We ran r2SCAN on BaMo2TeO9 (P21) and found that its mean atoms-in-molecules (AIM) charge on Ba is 1.72 e, its mean atoms-in-molecules (AIM) charge on Mo is 2.80 e, its mean atoms-in-molecules (AIM) charge on Te is 2.45 e and its mean atoms-in-molecules (AIM) charge on O is -1.08 e.

We ran r2SCAN on K$_2$NaPdF$_6$ (I4/mmm) and found that its mean atoms-in-molecules (AIM) charge on K is 0.91 e, its mean atoms-in-molecules (AIM) charge on Na is 0.90 e, its mean atoms-in-molecules (AIM) charge on Pd is 1.59 e and its mean atoms-in-molecules (AIM) charge on F is -0.72 e.

When TlRuCl$_6$ (C2/c) is calculated with r2SCAN+rVV10, the mean atoms-in-molecules (AIM) charge on Tl is 0.87 e, the mean atoms-in-molecules (AIM) charge on Ru is 1.52 e and the mean atoms-in-molecules (AIM) charge on Cl is -0.40 e.

When BaPtIn3 (P4/nmm) is calculated with r2SCAN, the mean atoms-in-molecules (AIM) charge on Ba is 1.28 e, the mean atoms-in-molecules (AIM) charge on Pt is -1.37 e and the mean atoms-in-molecules (AIM) charge on In is 0.03 e.

When CaCo$_2$PtSi$_2$ (Imma) is calculated with r2SCAN, the mean atoms-in-molecules (AIM) charge on Ca is 1.40 e, the mean atoms-in-molecules (AIM) charge on Co is -0.46 e, the mean atoms-in-molecules (AIM) charge on Pt is -1.33 e and the mean atoms-in-molecules (AIM) charge on Si is 0.43 e.

We ran r2SCAN on Nb$_5$Al$_3$B (P6$_3$/mcm) and found that its mean atoms-in-molecules (AIM) charge on Nb is 0.52 e, its mean atoms-in-molecules (AIM) charge on Al is -0.38 e and its mean atoms-in-molecules (AIM) charge on B is -1.44 e.

We ran r2SCAN+rVV10 on trichloroethane (Pnma) and found that its mean atoms-in-molecules (AIM) charge on C is 0.19 e, its mean atoms-in-molecules (AIM) charge on H is 0.07 e and its mean atoms-in-molecules (AIM) charge on Cl is -0.20 e.

When Y$_4$GaN$_3$ (P6$_3$/mmc) is calculated with r2SCAN, the mean atoms-in-molecules (AIM) charge on Y is 1.83 e, the mean atoms-in-molecules (AIM) charge on Ga is -1.34 e and the mean atoms-in-molecules (AIM) charge on N is -1.99 e.

When BaMgZnBi$_2$ (P3m1) is calculated with r2SCAN+rVV10, the mean atoms-in-molecules (AIM) charge on Ba is 1.28 e, the mean atoms-in-molecules (AIM) charge on Mg is 1.54 e, the mean atoms-in-molecules (AIM) charge on Zn is 0.24 e and the mean atoms-in-molecules (AIM) charge on Bi is -1.53 e.

When C32H28Co3N6O10 (P-1) is calculated with r2SCAN+rVV10, the mean atoms-in-molecules (AIM) charge on N is -1.33 e, the mean atoms-in-molecules (AIM) charge on H is 0.15 e, the mean atoms-in-molecules (AIM) charge on Co is 1.38 e, the mean atoms-in-molecules (AIM) charge on C is 0.39 e and the mean atoms-in-molecules (AIM) charge on O is -1.26 e.

We ran r2SCAN on Ba$_2$PtGa$_7$ (P$\bar{4}$m2) and found that its mean atoms-in-molecules (AIM) charge on Ba is 1.23 e, its mean atoms-in-molecules (AIM) charge on Pt is -1.14 e and its mean atoms-in-molecules (AIM) charge on Ga is -0.19 e.

When NdBC (P212121) is calculated with r2SCAN, the mean atoms-in-molecules (AIM) charge on Nd is 1.59 e, the mean atoms-in-molecules (AIM) charge on B is 0.84 e and the mean atoms-in-molecules (AIM) charge on C is -2.43 e.

When Mg$_2$CrTaO$_6$ (P2$_1$/m) is calculated with r2SCAN+U, the mean atoms-in-molecules (AIM) charge on Mg is 1.77 e, the mean atoms-in-molecules (AIM) charge on Cr is 1.89 e, the mean atoms-in-molecules (AIM) charge on Ta is 3.00 e and the mean atoms-in-molecules (AIM) charge on O is -1.40 e.

We ran r2SCAN+rVV10 on Rb2Mn3Se4 (Ibam) and found that its mean atoms-in-molecules (AIM) charge on Rb is 0.81 e, its mean atoms-in-molecules (AIM) charge on Mn is 1.03 e and its mean atoms-in-molecules (AIM) charge on Se is -1.18 e.

We ran r2SCAN+rVV10 on RbNa$_2$Au$_3$As$_2$ (R$\bar{3}$m) and found that its mean atoms-in-molecules (AIM) charge on Rb is 0.75 e, its mean atoms-in-molecules (AIM) charge on Na is 0.84 e, its mean atoms-in-molecules (AIM) charge on Au is -0.41 e and its mean atoms-in-molecules (AIM) charge on As is -0.61 e.

When CsCuHfS3 (Cmcm) is calculated with r2SCAN, the mean atoms-in-molecules (AIM) charge on Cs is 0.82 e, the mean atoms-in-molecules (AIM) charge on Cu is 0.46 e, the mean atoms-in-molecules (AIM) charge on Hf is 2.24 e and the mean atoms-in-molecules (AIM) charge on S is -1.17 e.

We ran r2SCAN+rVV10 on CsTlGeBr$_4$ (I4mm) and found that its mean atoms-in-molecules (AIM) charge on Cs is 0.85 e, its mean atoms-in-molecules (AIM) charge on Tl is 0.73 e, its mean atoms-in-molecules (AIM) charge on Ge is 0.99 e and its mean atoms-in-molecules (AIM) charge on Br is -0.64 e.

When Sr$_3$P$_3$N$_7$ (P2/c) is calculated with r2SCAN, the mean atoms-in-molecules (AIM) charge on Sr is 1.56 e, the mean atoms-in-molecules (AIM) charge on P is 3.57 e and the mean atoms-in-molecules (AIM) charge on N is -2.20 e.

We ran r2SCAN on Mg$_6$Ag$_2$Zn (P$\bar{3}$m1) and found that its mean atoms-in-molecules (AIM) charge on Mg is 1.35 e, its mean atoms-in-molecules (AIM) charge on Ag is -3.22 e and its mean atoms-in-molecules (AIM) charge on Zn is -1.64 e.

We ran r2SCAN on ScNiAs2 (I4/mmm) and found that its mean atoms-in-molecules (AIM) charge on Sc is 1.61 e, its mean atoms-in-molecules (AIM) charge on Ni is -0.02 e and its mean atoms-in-molecules (AIM) charge on As is -0.79 e.

When Pt3SnSb5 (P2/m) is calculated with r2SCAN, the mean atoms-in-molecules (AIM) charge on Pt is -0.96 e, the mean atoms-in-molecules (AIM) charge on Sn is 0.70 e and the mean atoms-in-molecules (AIM) charge on Sb is 0.44 e.

We ran r2SCAN+rVV10 on Ba3In2Sb4 (Pnnm) and found that its mean atoms-in-molecules (AIM) charge on Ba is 1.31 e, its mean atoms-in-molecules (AIM) charge on In is 0.41 e and its mean atoms-in-molecules (AIM) charge on Sb is -1.18 e.

We ran r2SCAN+U on La$_2$CuIrO$_6$ (P2$_1$/m) and found that its mean atoms-in-molecules (AIM) charge on La is 2.16 e, its mean atoms-in-molecules (AIM) charge on Cu is 1.16 e, its mean atoms-in-molecules (AIM) charge on Ir is 1.71 e and its mean atoms-in-molecules (AIM) charge on O is -1.20 e.

When K$_3$OBr (P4/mbm) is calculated with r2SCAN+rVV10, the mean atoms-in-molecules (AIM) charge on K is 0.79 e, the mean atoms-in-molecules (AIM) charge on O is -1.52 e and the mean atoms-in-molecules (AIM) charge on Br is -0.85 e.

We ran r2SCAN on W$_2$O$_3$(PO$_4$)$_2$ (Pnma) and found that its mean atoms-in-molecules (AIM) charge on W is 3.18 e, its mean atoms-in-molecules (AIM) charge on P is 3.92 e and its mean atoms-in-molecules (AIM) charge on O is -1.29 e.

When TlTa(PO4)2 (P-3m1) is calculated with r2SCAN, the mean atoms-in-molecules (AIM) charge on Tl is 0.89 e, the mean atoms-in-molecules (AIM) charge on Ta is 3.18 e, the mean atoms-in-molecules (AIM) charge on P is 3.90 e and the mean atoms-in-molecules (AIM) charge on O is -1.48 e.

We ran r2SCAN on CaNiP2 (I-4m2) and found that its mean atoms-in-molecules (AIM) charge on Ca is 1.39 e, its mean atoms-in-molecules (AIM) charge on Ni is -0.04 e and its mean atoms-in-molecules (AIM) charge on P is -0.68 e.

When Ca$_8$Ni$_2$Zn (Cm) is calculated with r2SCAN, the mean atoms-in-molecules (AIM) charge on Ca is 1.08 e, the mean atoms-in-molecules (AIM) charge on Ni is -3.10 e and the mean atoms-in-molecules (AIM) charge on Zn is -2.41 e.

When NbCuZn$_{11}$ (C2/m) is calculated with r2SCAN, the mean atoms-in-molecules (AIM) charge on Nb is 0.93 e, the mean atoms-in-molecules (AIM) charge on Cu is -0.30 e and the mean atoms-in-molecules (AIM) charge on Zn is -0.06 e.

When PZT 60/40 (Cm) is calculated with r2SCAN, the mean atoms-in-molecules (AIM) charge on Pb is 1.39 e, the mean atoms-in-molecules (AIM) charge on Zr is 2.65 e, the mean atoms-in-molecules (AIM) charge on Ti is 2.32 e and the mean atoms-in-molecules (AIM) charge on O is -1.30 e.

We ran r2SCAN on La$_2$Ni$_2$Pd (P4/mbm) and found that its mean atoms-in-molecules (AIM) charge on La is 1.29 e, its mean atoms-in-molecules (AIM) charge on Ni is -0.79 e and its mean atoms-in-molecules (AIM) charge on Pd is -1.01 e.

We ran r2SCAN on Ti$_2$BiS (R$\bar{3}$m) and found that its mean atoms-in-molecules (AIM) charge on Ti is 1.34 e, its mean atoms-in-molecules (AIM) charge on Bi is -0.95 e and its mean atoms-in-molecules (AIM) charge on S is -1.73 e.